According to DFT (LDA), Zr2CSb (P63/mmc) has a lowest q = 0 optical phonon frequency ν$_{opt}$ (minus sign if imaginary) of 82.06 cm^-1.
At the DFT (r2SCAN) level, intermetallic Sr$_{2}$CdBi$_{2}$ (Cmc2$_{1}$) (cell parameters taken from Sr$_{2}$CdSb$_{2}$) shows a lowest q = 0 optical phonon frequency ν$_{opt}$ (minus sign if imaginary) of 42.15 cm^-1.
At the MACE-MPA-0 (machine-learned potential) level, the iron boride FeB (Cmcm) shows a lowest q = 0 optical phonon frequency ν$_{opt}$ (minus sign if imaginary) of 221.8 cm^-1.
At the DFT (LDA) level, In$_{3}$SbTe$_{2}$ (Immm) (P = 0.5 GPa) shows a lowest q = 0 optical phonon frequency ν$_{opt}$ (minus sign if imaginary) of 50.15 cm^-1.
At the PET-OMAD-S+D3(BJ) (machine-learned potential) level, the copper scandium sulfide CuScS$_{2}$ (I$\bar{4}$2d) shows a lowest q = 0 optical phonon frequency ν$_{opt}$ (minus sign if imaginary) of 50.26 cm^-1.
According to DFT (r2SCAN), ordered Si$_{0.5}$Sn$_{0.25}$Ge$_{0.25}$ (Cc) (uniaxial strain ∥ [001]: -2%) has a lowest q = 0 optical phonon frequency ν$_{opt}$ (minus sign if imaginary) of 78.08 cm^-1.
According to rVV10, the vanadium molybdenum niobium sulfide VMoNbS$_{6}$ (Cm) (under biaxial strain of -2% in the (001) plane) has a lowest q = 0 optical phonon frequency ν$_{opt}$ (minus sign if imaginary) of 117.6 cm^-1.
At the HISS level, AlPd3 (Pm-3m) shows a lowest q = 0 optical phonon frequency ν$_{opt}$ (minus sign if imaginary) of 120.2 cm^-1.
According to DFT-PBEsol, N$_{2}$O$_{3}$Sc$_{4}$ (C2/m) has a lowest q = 0 optical phonon frequency ν$_{opt}$ (minus sign if imaginary) of 146.7 cm^-1, a mean clamped-ion dielectric constant of 6.017, a lattice thermal conductivity at 300 K, averaged over x, y and z of 10.06 W m⁻¹ K⁻¹, a direction-averaged lattice contribution to the thermal conductivity at 300 K with every element isotopically pure of 10.07 W m⁻¹ K⁻¹ and a direction-averaged n(0) of 2.453.
According to DFT (r2SCAN), BIn$_{3}$N$_{2}$P$_{2}$ (P$\bar{4}$m2) (under biaxial strain of -0.75% in the (001) plane) has a lowest q = 0 optical phonon frequency ν$_{opt}$ (minus sign if imaginary) of 71.67 cm^-1.
According to PET-OMat-S (machine-learned potential), the scandium indium sulfide ScInS$_{2}$ (R3m) has a lowest q = 0 optical phonon frequency ν$_{opt}$ (minus sign if imaginary) of 47.38 cm^-1.
According to DFT (r2SCAN), LiCd2GaTe4 (I-42m) (at 1.5 GPa) has a lowest q = 0 optical phonon frequency ν$_{opt}$ (minus sign if imaginary) of 39.97 cm^-1, a mean clamped-ion dielectric constant of 7.020 and a direction-averaged n(0) of 2.650.
According to rev-vdW-DF2, tungstenite (S$_{2}$W) (P6$_{3}$/mmc) has a lowest q = 0 optical phonon frequency ν$_{opt}$ (minus sign if imaginary) of 26.63 cm^-1.
At the DFT-PBEsol level, CrC (Fm-3m) (+1.6% biaxial strain in the (110) plane, other dimensions held) shows a lowest q = 0 optical phonon frequency ν$_{opt}$ (minus sign if imaginary) of 444.8 cm^-1.
According to DFT (LDA), rhombohedral Sb (R$\bar{3}$m) has a lowest q = 0 optical phonon frequency ν$_{opt}$ (minus sign if imaginary) of 101.8 cm^-1.
At the MACE-MPA-0 (machine-learned potential) level, ordered Cd$_{0.2}$Zn$_{0.8}$O (R3m) (+3% biaxial (0001) strain at constant perpendicular cell length) shows a lowest q = 0 optical phonon frequency ν$_{opt}$ (minus sign if imaginary) of 44.62 cm^-1.
According to r2SCAN+D3(BJ)-ATM, KNaTl2O2 (Cm) has a lowest q = 0 optical phonon frequency ν$_{opt}$ (minus sign if imaginary) of 55.17 cm^-1, a mean clamped-ion dielectric constant of 4.893 and a direction-averaged n(0) of 2.212.
According to DFT-PBEsol, Ag$_{3}$S$_{2}$Se$_{2}$V (Cmm2) has a lowest q = 0 optical phonon frequency ν$_{opt}$ (minus sign if imaginary) of 40.97 cm^-1.
According to DFT (r2SCAN), CN$_{4}$Si$_{2}$ (Aea2) has a lowest q = 0 optical phonon frequency ν$_{opt}$ (minus sign if imaginary) of 98.95 cm^-1, a mean clamped-ion dielectric constant of 3.342 and a direction-averaged n(0) of 1.828.
At the hybrid DFT (HSE06) level, intermetallic Ti$_{3}$Pt$_{4}$ (I4/mmm) (uniaxial strain ∥ [100]: +1.6%) shows a lowest q = 0 optical phonon frequency ν$_{opt}$ (minus sign if imaginary) of 64.32 cm^-1.
According to SevenNet-0+D3(BJ) (machine-learned potential), O$_{6}$SeSnSr (P312) has a lowest q = 0 optical phonon frequency ν$_{opt}$ (minus sign if imaginary) of 100.8 cm^-1.
According to MACE-MPA-0 (machine-learned potential), Ba2HgO3 (R-3m) has a lowest q = 0 optical phonon frequency ν$_{opt}$ (minus sign if imaginary) of 42.32 cm^-1.
At the hybrid DFT (HSE06) level, trigonal FeInBaF6 (No. 156) shows a lowest q = 0 optical phonon frequency ν$_{opt}$ (minus sign if imaginary) of -28.97 cm^-1.
According to rVV10, Xe (P6$_{3}$/mmc) (P = 4.5 GPa) has a lowest q = 0 optical phonon frequency ν$_{opt}$ (minus sign if imaginary) of 45.46 cm^-1.